First-principles data

formula	case	method	remark	result
α-cristobalite SiO2(101) with 4.9 Si-H per nm²	reaction Si-H* + Hf(MeCp)2Me(OMe) → Si-Hf(MeCp)2(OMe)* + CH4 (Hf(MeCp)2Me(OMe) = methoxo(methyl)bis(methylcyclopentadienyl)hafnium), 1.63 nm² cell	optB88-vdW//r2SCAN+rVV10	not checked against measurements	ΔE_r for forming the adsorbed products from the non-interacting reactants -1.25 eV; ΔE_rxn (separated reactants → separated products) -1.01 eV; product desorption energy 0.24 eV
bare WC(0001) with an outermost W layer	reaction MoO2Cl2 → MoO2Cl* + Cl*, 0.88 nm² cell	optB88-vdW//r2SCAN+rVV10	not checked against measurements	reaction energy with the products still adsorbed and the surface annealed, referenced to the separated reactants -5.09 eV
bare C54-phase TiSi₂(001)	reaction Ru(C6H6)(chd) → C12H13Ru* + H* (by C-H scission; Ru(C6H6)(chd) = (benzene)(1,3-cyclohexadiene)ruthenium), 1.57 nm² cell	optB88-vdW//r2SCAN+rVV10	not checked against measurements; the slab has a lower form	reaction energy with the products still adsorbed and the surface annealed, referenced to the separated reactants -2.94 eV
amorphous TiO₂ at an OH density of 4.1 per nm² on which Ru(cymene)(chd) has bound as O-Ru(cymene)(chd·H)* by taking H from a surface O-H*	reaction Ru(cymene)(chd·H)* + H2 → Ru(chd·H)(H2)* + cymene (with the co-reactant's H-H bond parted), 1.46 nm² cell	r2SCAN+rVV10	not checked against measurements; one patch of a glass that a learned potential made	ΔE_r for forming the adsorbed products from the non-interacting reactants 0.47 eV; ΔE_rxn (separated reactants → separated products) 1.32 eV; product desorption energy 0.86 eV